Simulation summary

r2SCAN gives LiAgGeO3 (Pmm2) (remark: doubtful: it includes the strain energy of another functional's geometry) a formation energy of -1.4 eV per atom.
PBEsol predicts that Li2ClBr (P3m1) has a lowest optical phonon frequency at Γ (imaginary shown as negative) of 57.44 cm^-1 and an orientationally averaged electronic relative permittivity εr,∞ of 2.701.